First-principles data

Calculations on Ni3Fe5AlCr3O15N (Cm) with DFT (r2SCAN) yield an E$_f$ of -1.84 eV atom⁻¹.

With r2SCAN+rVV10, we obtain for monoclinic KYSn$_4$S$_{10}$ (C2/m) an E$_f$ of -0.91 eV atom⁻¹.